MnSbSe4 (C2/m), at 300 K / r²SCAN+rVV10 (remark: metallic, and in good metals electrons carry most of the heat; the lattice part leaves out scattering by electrons, so may be too high) / phonon thermal conductivity in the a direction inside one 100 nm grain 0.76 W m-1 K-1 / b-axis lattice thermal conductivity of a single 100 nm grain 7.4 W m-1 K-1 / lattice thermal conductivity along the c axis within a single 100 nm grain 5.6 W m-1 K-1
BaGdAgS3 (Cmcm), at 600 K / r²SCAN+rVV10 / phonon thermal conductivity in the a direction inside one 100 nm grain 1.2 W m-1 K-1 / b-axis lattice thermal conductivity of a single 100 nm grain 0.61 W m-1 K-1 / lattice thermal conductivity along the c axis within a single 100 nm grain 0.79 W m-1 K-1
Y₃(SeO₃)₄F (P6₃), T/K = 300 / DFT (r2SCAN) / phonon thermal conductivity in the a direction inside one 100 nm grain 0.83 W m-1 K-1 / b-axis lattice thermal conductivity of a single 100 nm grain 0.83 W m-1 K-1 / lattice thermal conductivity along the c axis within a single 100 nm grain 1.2 W m-1 K-1
CaAlSiO4F (C2/c), at 300 K / DFT (r2SCAN) / phonon thermal conductivity in the a direction inside one 100 nm grain 5.8 W m-1 K-1 / b-axis lattice thermal conductivity of a single 100 nm grain 5.6 W m-1 K-1 / lattice thermal conductivity along the c axis within a single 100 nm grain 4.5 W m-1 K-1
Ba₂Mg₂As₂O (C2/m), T/K = 300 / DFT (r2SCAN) / phonon thermal conductivity in the a direction inside one 100 nm grain 1.7 W m-1 K-1 / b-axis lattice thermal conductivity of a single 100 nm grain 1.5 W m-1 K-1 / lattice thermal conductivity along the c axis within a single 100 nm grain 1.3 W m-1 K-1
GeSb (C2/m), T/K = 300 / r²SCAN+rVV10 / phonon thermal conductivity in the a direction inside one 100 nm grain 1.9 W m-1 K-1 / b-axis lattice thermal conductivity of a single 100 nm grain 7.1 W m-1 K-1 / lattice thermal conductivity along the c axis within a single 100 nm grain 2.2 W m-1 K-1
HfO2 (Pbca), at 600 K / DFT (r2SCAN) / phonon thermal conductivity in the a direction inside one 100 nm grain 4.9 W m-1 K-1 / b-axis lattice thermal conductivity of a single 100 nm grain 4.5 W m-1 K-1 / lattice thermal conductivity along the c axis within a single 100 nm grain 3.6 W m-1 K-1
YWN₃ (Ama2), T/K = 600 / DFT (r2SCAN) / phonon thermal conductivity in the a direction inside one 100 nm grain 4.0 W m-1 K-1 / b-axis lattice thermal conductivity of a single 100 nm grain 1.8 W m-1 K-1 / lattice thermal conductivity along the c axis within a single 100 nm grain 1.5 W m-1 K-1